{"formula": "aminated m-HfO2(001) (3.8 μ-NH2 nm⁻², 3.8 μ-OH nm⁻²)", "case": "surface Hf atom (bonded to 6 O, and to O of the adsorbate; 1.6 Å below the adsorbate-free surface's top heavy atom) beside intact adsorbed acetic acid, coverage 0.95 per nm²", "xc": "PBEsol ΔSCF on r²SCAN+rVV10 geometries", "remark": "its lab check passed, but had no case like this; the surface is metastable, as it has a lower form; at best metastable, as a reacted form is lower; a bond of the surface opens; less sure for a transition metal in a compound", "Hf 4f7/2 binding energy shift relative to the substrate peak [eV]": 0.16}
{"formula": "silicon (111) surface with one OH bonded to every outermost atom", "case": "Hf atom (in Cl3Hf; bonded to 3 Cl, and to 3 O of the surface) of the adsorbed product of the step O-H* + HfCl4 → O-HfCl3* + HCl, coverage 0.87 per nm²", "xc": "HSE06 ΔSCF on r²SCAN+rVV10 geometries", "remark": "not checked against measurements; an idealized termination; the product may have lower forms; less sure, as electrons probably drifted into a level that the hole pulls down; less sure for a transition metal in a compound", "Hf 4f7/2 binding energy shift relative to Hf bonded to 4 Cl in gas-phase HfCl4 [eV]": -2.87}
{"formula": "SiO2(101) (α-cristobalite, single SiOH: 4.9 nm⁻²)", "case": "Hf atom (in C9H23HfN2O; bonded to O and 2 N, and to 2 O of the surface) of the adsorbed product of the step O-Hf(NEtMe)3* + iPrOH → O-Hf(NEtMe)2(OiPr)* + HNEtMe (earlier: Hf(NEtMe)4 binds at O-H and loses NEtMe as HNEtMe), coverage 0.61 per nm²", "xc": "PBEsol ΔSCF on r²SCAN+rVV10 geometries", "remark": "not checked against measurements; the product may have lower forms; less sure for a transition metal in a compound", "Hf 4f7/2 XPS chemical shift vs. Hf bonded to 4 N in TEMAHf vapor [eV]": 0.93}